| Crystal | Symmetry | Case | Method | E_surf [J/m^2] |
|---|---|---|---|---|
| Nd5B4C4Se2S3 | No. 64 | (100) facet | r2SCAN+rVV10 | 0.44 |
| Ti4AlN3 MAX phase | - | (10-12) facet | DFT-r2SCAN | 2.16 |
| Rh17Gd7 | No. 215 | (100) facet | DFT-r2SCAN | 1.80 |
| Cu3Co4Hf4Mg3Sb7 | No. 44 | (100) facet, no spin | DFT-r2SCAN | 1.44 |
| Mg11Zn4TiS16 | P1 | (1-12) surface | DFT-r2SCAN | 0.60 |
| Ga4Ni3 | No. 166 | (0001) facet, no spin | DFT-r2SCAN | 1.39 |
| SnLa2Pb4Te9 | No. 12 | (132) facet | r2SCAN+rVV10 | 0.32 |
| orthorhombic ZnSnN2 | Pna21 | (100) surface | DFT-r2SCAN | 1.65 |
| MoO5S | No. 85 | (101) facet | DFT-r2SCAN | 0.58 |
| Ga3Ta2Zr3C | No. 193 | (0001) facet | DFT-r2SCAN | 2.34 |
| Ga3Pa | No. 194 | (0001) facet | DFT-r2SCAN | 1.21 |
| lithium metagallate (LiGaO2) | No. 62 | (011) facet | r2SCAN+rVV10 | 1.50 |